Calculations on a regular As–As bond with an extra H near the interface of As-terminated In0.5Ga0.5As(001) capped by Al2O3 (1.2 Å into the In0.5Ga0.5As from interface 2, the lower As-terminated (001) face of In0.5Ga0.5As against Al2O3) with HSE06 (remark: one site in one model; a lower state of another sort isn't counted; the passivant doesn't stay bonded at the defect; not checked against measurements) yield a passivation reaction energy (negative if exothermic) exchanging atoms with H2 molecules (Fermi level at mid-gap of In0.5Ga0.5As) of -0.48 eV.
Calculations on Ge on Ga's site with added H near the interface of Si3N4 on the polar faces of GaN (3.2 Å into the GaN from interface 1, the Ga face, (0001), of GaN against Si3N4) with HISS (remark: one site in one model; the passivant doesn't stay bonded at the defect; not checked against measurements) yield a passivation reaction energy (negative if exothermic) exchanging atoms with H2 molecules (Fermi level at mid-gap of GaN) of 0.61 eV.
With HSE06, we obtain for Al on Ga's site with added H near the interface of amorphous Al2O3 on β-Ga2O3(-201) (7.0 Å into the β-Ga2O3 from interface 1) (remark: one site in one model; its depth differs with its charge; not checked against measurements) a passivation reaction energy (negative if exothermic) exchanging atoms with H2 molecules (Fermi level at mid-gap of β-Ga2O3) of -0.96 eV.
With r2SCAN, we obtain for near-interface N_Si–H complex in SiO2/Si(001) model 2 (0.8 Å into the amorphous SiO2 from interface 1) (remark: one site in one model; includes a wider rearrangement of the stack; its rebonding leaves an atom further out short of a bond; its depth differs with its charge; not checked against measurements) a passivation reaction energy (negative if exothermic) exchanging atoms with H2 molecules (Fermi level at mid-gap of Si) of -1.55 eV.
Calculations on platinum substituting for silicon with added hydrogen close to the interface between Si4O5N2 and Si(001) (3.4 Å into the Si from interface 1) with r2SCAN (remark: one site in one model; not checked against measurements) yield a passivation reaction energy (negative if exothermic) exchanging atoms with H2 molecules (Fermi level at mid-gap of Si) of 0.04 eV.
With HSE06, we obtain for nitrogen substituting for oxygen together with added hydrogen near the amorphous Al2O3/amorphous In3GaZn2O8 interface (0.1 Å into the amorphous In3GaZn2O8 from interface 1) (remark: one site in one model; includes a wider rearrangement of the stack; its depth differs with its charge; the passivant doesn't stay bonded at the defect; not checked against measurements) a passivation reaction energy (negative if exothermic) exchanging atoms with H2 molecules (Fermi level at mid-gap of amorphous In3GaZn2O8) of -1.37 eV.
With HSE06, we obtain for an O vacancy with added 2 H near the interface of amorphous Al2O3 on ZnO(11-20) (0.5 Å into the ZnO from interface 1) (remark: one site in one model; the passivant doesn't stay bonded at the defect; a nearby site is lower; a lower state of another sort isn't counted; not checked against measurements) a passivation reaction energy (negative if exothermic) exchanging atoms with H2 molecules (Fermi level at mid-gap of ZnO) of -2.12 eV.